Simulation summary

Calculations on hexagonal Fe6AgNi (P-6m2) with MACE-MPA-0 (machine-learned potential) yield a lowest ω_opt(Γ) (< 0 if imaginary) of 62.35 cm^-1. With PET-MAD-S 1.6 (machine-learned potential), we obtain for monoclinic PbSnSTe (C2/m) (remark: without LO-TO splitting) a highest optical phonon frequency at Γ of 158 cm^-1. With MACE-MPA-0+D3(BJ) (machine-learned potential), we obtain for AsSbCl3I3 (P3) a G_H of 4.29 GPa, a VRH Young's modulus of 10.53 GPa, an elastic modulus C11 of 13.60 GPa, an elastic modulus C12 of 1.77 GPa, an elastic modulus C13 of 4.24 GPa and an elastic modulus C33 of 10.39 GPa. With DFT (PBEsol), we obtain for trigonal CdPbTe2 (P3m1) a lowest ω_opt(Γ) (< 0 if imaginary) of 13.03 cm^-1. Calculations on orthorhombic Nb2CuAl (Pmmm) (under biaxial strain of -1% in the (001) plane) with r2SCAN meta-GGA yield a cell volume per atom of 15.6 Å^3/atom. Calculations on tetragonal MgZnO2 (P-4m2) (under 5 GPa) with PET-OMAD-S (machine-learned potential) yield a cell volume per atom of 11.4 Å^3/atom. With DFT (PBEsol), we obtain for monoclinic GeSiO4 (P21/c) (uniaxial strain ∥ [010]: +1%, transverse dimensions constant) a m_h* (harmonic average over directions) of 1.290 mₑ, a strain-induced change in total energy of 0.886 meV atom⁻¹ and a stress along the uniaxial loading direction (positive for tension) of 3.479 GPa. With r2SCAN meta-GGA, we obtain for orthorhombic Mg3FeSi2O8 (Pmc21) (+2.25% axial strain in the [010] direction) a calculated band gap of 1.16 eV. Calculations on B1 RbCl with HSE06@PBE yield a calculated lowest direct band-gap energy E_dir of 6.231 eV. As measured, RbCl (Fm-3m) has a band gap of 8.3 eV. With r2SCAN+rVV10, we obtain for NbWN2I2 (Cm) a calculated band gap of 0.00 eV. With DFT (PBEsol), we obtain for orthorhombic YSc2Al3N6 (Amm2) a CBM effective mass of 0.37 mₑ. With SCAN, we obtain for NbMo3N4 (P-3m1) (remark: doubtful: it includes the strain energy of another functional's geometry) an energy relative to the P-6m2 ordering with 12% unlike pairs of -1.576 meV atom⁻¹.